First-principles data

aqueous conversion of [Ga(C2H7O7P2)(H2O)4]²⁺ (octahedral, singlet, ligand bound by 2 phosphoryl O, protonated at alcohol O and phosphoryl O ×3) to [Ga(C2H7O7P2)(H2O)5]²⁺ (octahedral, singlet, ligand bound by 1 phosphoryl O, protonated at alcohol O and phosphoryl O ×3), balanced by liquid water; ligand, in any protonation state: 1-hydroxyethane-1,1-diphosphonate
functional: r2SCAN-D4/SMD//B3LYP-D4 with no outer waters
remark: not checked against measurements
ΔG°(25 °C): 4.4 kJ mol⁻¹